First-principles data

Within PBEsol, a neutral Au-on-La antisite defect in tetragonal Al4Au3PtLa2 in P-4m2, tetragonal (30-atom host supercell) is found to have an average DOS within approximately ±0.4 eV of the Fermi level of 0.513 states/eV per atom.
A neutral Nb-on-Pt antisite (next to 2 Nb and 10 Pt) in NbPt7 in C2/m (32-atom cell) was studied in HSE06, where its average DOS within approximately ±0.4 eV of the Fermi level equals 0.526 states/eV per atom.
Ta2V3Sn in P63/mmc was studied in PBEsol, where its average DOS within approximately ±0.4 eV of the Fermi level equals 1.095 states/eV per atom.
Cu substituting for Ag in CsAgF3 in C2/m (1 in 6) was studied in HSE06 (remark: doubtful: the cell isn't fully relaxed), where its average DOS within approximately ±0.4 eV of the Fermi level equals 0.000 states/eV per atom, its total spin magnetic moment of the cell equals 2 Bohr magnetons and its maximum spin magnetic moment on a single atom equals 0.805 Bohr magnetons.
tetragonal RuHf2Ge2 in P4/mbm, tetragonal was studied in rev-vdW-DF2, where its average DOS within approximately ±0.4 eV of the Fermi level equals 0.391 states/eV per atom.
V substituting for Fe in bcc Fe in Im-3m (1 in 32) was studied in PBEsol (remark: doubtful), where its average DOS within approximately ±0.4 eV of the Fermi level equals 0.883 states/eV per atom, its spin polarization near the Fermi level equals 32.51 %, its total spin magnetic moment of the cell equals 64.5 Bohr magnetons and its maximum spin magnetic moment on a single atom equals 2.371 Bohr magnetons.
Within LDA, D019 Al3Ti is found to have an average DOS within approximately ±0.4 eV of the Fermi level of 0.579 states/eV per atom.
Within SOGGA, a Ni substitutional on Cu in cubic Cu4PtTa in F-43m, cubic (1 in every 16 substituted) is found to have an average DOS within approximately ±0.4 eV of the Fermi level of 0.465 states/eV per atom.